RPBE ΔSCF on r2SCAN+rVV10 geometries gives a surface Ru atom (bonded to H and 9 Ru; level with the adsorbate-free surface's top heavy atom; one of 2 alike) beside reacted (benzene)(1,3-cyclohexadiene)ruthenium (split into C12H13Ru (on Ru) and H (on Ru)) on bare Ru(0001) slab (coverage 0.99 per nm²) (remark: its lab check passed, but had no case like this; other products may be lower) a binding energy of the Ru 3d5/2 photoemission line (zero at the Fermi level, calibrated using one measured line) of 279.65 eV and a Ru 3d5/2 relative binding energy (substrate line set to zero) of -0.35 eV.